Simulation summary

BEEF-vdW predicts that Hf<sub>4</sub>GaSi in I422 has a heat of formation of -0.55 eV per atom. r²SCAN gives VTa<sub>2</sub>NbC<sub>4</sub> in Pmmm a heat of formation of -0.67 eV per atom. r²SCAN gives Cd3ZnS3Se in P3m1 a heat of formation of -0.81 eV per atom. TM predicts that Cs<sub>2</sub>NaGaBr<sub>6</sub> in Fm-3m has a heat of formation of -1.60 eV per atom. AM05 predicts that Sn<sub>2</sub>Bi<sub>2</sub>Te<sub>5</sub> in Cm has a heat of formation of -0.21 eV per atom. LDA gives Hf4Ru in I4/m (remark: doubtful: it includes the strain energy of another functional's geometry) a heat of formation of -0.25 eV per atom. PBEsol+D3 gives CuAgS<sub>2</sub>C<sub>2</sub>O<sub>6</sub>F<sub>6</sub> in R3 (remark: doubtful: it includes the strain energy of another functional's geometry) a heat of formation of -1.27 eV per atom. HSE06 gives LaPt2In2B in P4/mmm a heat of formation of -0.60 eV per atom.